First-principles data

gaseous bis(tert-butylimido)bis(dimethylamido)tungsten (W(NtBu)2(NMe2)2), W atom (bonded to 4 N), free molecule by r²SCAN+rVV10 → d_min(W–N) 1.77 Å, longest W-N bond distance 1.97 Å